Computed values

MnHfF6 (R-3); DFT-r2SCAN; largest atomic moment: 4.26 μB; magnetisation: 0.00 T; lead of parallel spins over the best other order: -1 meV per magnetic atom